{"compound": "tetragonal LuIrSi3", "space_group": "I4mm", "method": "rev-vdW-DF2", "lowest optical phonon at the zone centre (negative if imaginary) [cm⁻¹]": 32.33}
{"compound": "orthorhombic Cs2NaAlBr3F3", "space_group": "Fmm2", "method": "PBEsol", "formation energy [eV/atom]": -2.37}
{"compound": "orthorhombic BaCuO2 (barium cuprate)", "space_group": "Cmmm", "method": "PBEsol", "density of states within about 0.4 eV of the Fermi level [states/eV per atom]": 0.313, "highest zone-centre vibration of the computed cell [cm⁻¹]": 439.6}
{"compound": "ZrPdAuAl", "space_group": "Imm2", "method": "AM05", "calculated band gap [eV]": 0.00}